Computed values

Q: What does r²SCAN give for H-decorated O vacancy near the interface of amorphous HfO$_{2}$ on amorphous InGaZn$_{4}$O$_{7}$ (a-InGaZn$_{4}$O$_{7}$ side of interface 2, d = 0.1 Å) (remark: one site in one model; one charge is only metastable; the glass itself may hold the carrier; the passivant doesn't stay bonded at the defect; includes a wider rearrangement of the stack; its depth differs with its charge; the same calculation in HSE06 missed its lab check)?
A: The transition level above valence band of amorphous InGaZn4O7 (+3/+1) is 1.96 eV.

Task: estimate the r²SCAN result for missing O atom near the interface of amorphous Al$_{2}$O$_{3}$ with amorphous InGaZn$_{4}$O$_{7}$ (a-Al$_{2}$O$_{3}$ side of interface 2, d = 0.4 Å) (remark: one site in one model; one charge is only metastable; the same calculation in HSE06 missed its lab check).
Answer: transition level above valence band of amorphous InGaZn4O7 (+1/0) 1.38 eV